{"compound": "CaMoO₆Sb", "space_group": "C2/c", "method": "r2SCAN+U", "effective electron mass in the a direction [m₀]": 1.0, "effective mass of electrons along the crystallographic b axis [m₀]": 9.5}